Calculations on Al/Rh-terminated RhAl(110) with O in a subsurface interstitial position (least tightly bound of 4 adsorbed O per cell (5.3 per nm²), incorporated at its most favorable site 2.15 to 4.3 Å into the slab, with the others kept on the surface) with RPBE on rescaled rev-vdW-DF2 geometries (remark: the same calculation in rev-vdW-DF2 missed its lab check on pure metals) yield an energy relative to the O adatom of 3.52 eV.

With RPBE on rescaled rev-vdW-DF2 geometries, we obtain for Al/Ni-terminated NiAl(110) with O in a subsurface interstitial position (oxygen overlayer of 5.7 atoms/nm² (4 per cell), most loosely bound atom at its most stable interstitial site within a depth of 2.15 Å, others left adsorbed) (remark: the same calculation in rev-vdW-DF2 missed its lab check on pure metals; reference state: metastable, as a structure with another adatom moved lies lower) an energy relative to the O adatom of 1.56 eV.

Calculations on subsurface O interstitial in Rh(100) (oxygen overlayer of 10.4 atoms/nm² (6 per cell), most loosely bound atom at its most stable interstitial site within a depth of 2.15 Å, others left adsorbed) with RPBE on rescaled rev-vdW-DF2 geometries (remark: the same calculation in rev-vdW-DF2 missed its lab check on pure metals; the layer reconstructs the surface, and other reconstructions may be lower) yield an energy relative to the O adatom of 0.87 eV.

With RPBE on rescaled rev-vdW-DF2 geometries, we obtain for interstitial O in the subsurface of Si-terminated IrSi(011) (axes b < a < c, the most weakly bound atom of an adsorbed layer of 5.1 O atoms/nm² (4 per cell), with the others left on the surface, most stable site 2.15 to 4.3 Å deep) (remark: the same calculation in rev-vdW-DF2 missed its lab check on pure metals; the layer reconstructs the surface, and other reconstructions may be lower; a whole plane shifted sideways, so it may depend on the slab's size; metastable, as a structure with another adatom moved lies lower; reference state: metastable, as a structure with a displaced host atom lies lower) an energy relative to the O adatom of 2.00 eV.

Calculations on subsurface interstitial O under the Al-terminated Al3Ta(110) surface (the most weakly bound atom of an adsorbed layer of 4.3 O atoms/nm² (3 per cell), with the others left on the surface, most stable site up to 2.15 Å deep) with BEEF-vdW on rescaled rev-vdW-DF2 geometries (remark: the same calculation in rev-vdW-DF2 missed its lab check on pure metals) yield an energy relative to the O adatom of 2.02 eV.

With RPBE on rescaled rev-vdW-DF2 geometries, we obtain for Ni/Si-terminated NiSi(111) with O in a subsurface interstitial position (axes b < a < c, the most weakly bound atom of an adsorbed layer of 10.4 O atoms/nm² (8 per cell), with the others left on the surface, most stable site 2.15 to 4.3 Å deep) (remark: the same calculation in rev-vdW-DF2 missed its lab check on pure metals; the layer reconstructs the surface, and other reconstructions may be lower) an energy relative to the O adatom of 2.40 eV.

Calculations on subsurface O interstitial in Ir(111) (least tightly bound of 3 adsorbed O per cell (5.2 per nm²), incorporated at its most favorable site 2.15 to 4.3 Å into the slab, with the others kept on the surface) with rev-vdW-DF2 (remark: this method missed its lab check on pure metals) yield an energy relative to the O adatom of 3.79 eV.

Calculations on interstitial O in the subsurface of Al-terminated Al$_{3}$Ti(110) (oxygen overlayer of 10.0 atoms/nm² (7 per cell), most loosely bound atom at its most stable interstitial site within a depth of 2.15 Å, others left adsorbed) with RPBE on rescaled rev-vdW-DF2 geometries (remark: the same calculation in rev-vdW-DF2 missed its lab check on pure metals; the layer reconstructs the surface, and other reconstructions may be lower; metastable, as a structure with another adatom moved lies lower; reference state: metastable, as a structure with one of the layer's atoms under the surface lies lower) yield an energy relative to the O adatom of 0.30 eV.

With BEEF-vdW on rescaled rev-vdW-DF2 geometries, we obtain for subsurface interstitial O under the Al/Sc-terminated Al3Sc(111) surface (the most weakly bound atom of an adsorbed layer of 10.3 O atoms/nm² (9 per cell), with the others left on the surface, most stable site up to 2.15 Å deep) (remark: the same calculation in rev-vdW-DF2 missed its lab check on pure metals; the layer reconstructs the surface, and other reconstructions may be lower) an energy relative to the O adatom of -0.18 eV.

With BEEF-vdW on rescaled rev-vdW-DF2 geometries, we obtain for Co/Si-terminated CoSi(100) with O in a subsurface interstitial position (energetically most favourable site up to 2.15 Å into the slab, at 1.3 O atoms per square nanometre) (remark: the same calculation in rev-vdW-DF2 missed its lab check on pure metals) an energy relative to the O adatom of 2.90 eV.

With rev-vdW-DF2, we obtain for subsurface interstitial O under the Si-terminated C54-TiSi2(111) surface (axes a < b < c, the most weakly bound atom of an adsorbed layer of 10.3 O atoms/nm² (7 per cell), with the others left on the surface, most stable site up to 2.15 Å deep) (remark: this method missed its lab check on pure metals; the clean surface is partly reconstructed; metastable, as a structure with another adatom moved lies lower; reference state: metastable, as a structure with one of the layer's atoms under the surface lies lower) an energy relative to the O adatom of 0.57 eV.

With BEEF-vdW on rescaled rev-vdW-DF2 geometries, we obtain for subsurface interstitial O under the Si-terminated tetragonal WSi2(112) surface (the most weakly bound atom of an adsorbed layer of 4.8 O atoms/nm² (4 per cell), with the others left on the surface, most stable site 2.15 to 4.3 Å deep) (remark: the same calculation in rev-vdW-DF2 missed its lab check on pure metals) an energy relative to the O adatom of 4.38 eV.

With BEEF-vdW on rescaled rev-vdW-DF2 geometries, we obtain for interstitial O in the subsurface of Si-terminated Mo$_{3}$Si(110) (oxygen overlayer of 4.4 atoms/nm² (3 per cell), most loosely bound atom at its most stable interstitial site within a depth of 2.15 Å, others left adsorbed) (remark: the same calculation in rev-vdW-DF2 missed its lab check on pure metals; a host atom moved far off its site) an energy relative to the O adatom of 1.74 eV.

Calculations on Al/Ir-terminated IrAl(110) with O in a subsurface interstitial position (least tightly bound of 3 adsorbed O per cell (5.9 per nm²), incorporated at its most favorable site 2.15 to 4.3 Å into the slab, with the others kept on the surface) with BEEF-vdW on rescaled rev-vdW-DF2 geometries (remark: the same calculation in rev-vdW-DF2 missed its lab check on pure metals; a whole plane shifted sideways, so it may depend on the slab's size) yield an energy relative to the O adatom of 3.76 eV.

Calculations on interstitial O in the subsurface of Si-terminated CoSi$_{2}$(111) (least tightly bound of 2 adsorbed O per cell (4.0 per nm²), incorporated at its most favorable site 2.58 to 5.16 Å into the slab, with the others kept on the surface) with r2SCAN+rVV10 on rescaled rev-vdW-DF2 geometries (remark: the same calculation in rev-vdW-DF2 missed its lab check on pure metals; the thin clean slab is slightly more stable with its upper planes slid; a whole plane shifted sideways, so it may depend on the slab's size) yield an energy relative to the O adatom of 1.56 eV.

Calculations on subsurface interstitial O under the Al-terminated γ-TiAl(110) surface (indices of the four-atom cell, the most weakly bound atom of an adsorbed layer of 4.4 O atoms/nm² (3 per cell), with the others left on the surface, most stable site up to 2.15 Å deep) with rev-vdW-DF2 (remark: this method missed its lab check on pure metals) yield an energy relative to the O adatom of 0.50 eV.

With rev-vdW-DF2, we obtain for subsurface interstitial O under the Ni-terminated δ-Ni2Si(100) surface (axes b < a < c, the most weakly bound atom of an adsorbed layer of 9.6 O atoms/nm² (5 per cell), with the others left on the surface, most stable site up to 2.15 Å deep) (remark: this method missed its lab check on pure metals; a host atom moved far off its site; metastable, as a structure with a displaced host atom lies lower; reference state: metastable, as a structure with another adatom moved lies lower) an energy relative to the O adatom of 0.62 eV.

Calculations on atomic oxygen incorporated interstitially just below the Al-terminated (001) facet of θ-CuAl$_{2}$ (least tightly bound of 4 adsorbed O per cell (5.5 per nm²), incorporated at its most favorable site 2.15 to 4.3 Å into the slab, with the others kept on the surface) with r2SCAN+rVV10 on rescaled rev-vdW-DF2 geometries (remark: the same calculation in rev-vdW-DF2 missed its lab check on pure metals) yield an energy relative to the O adatom of 1.17 eV.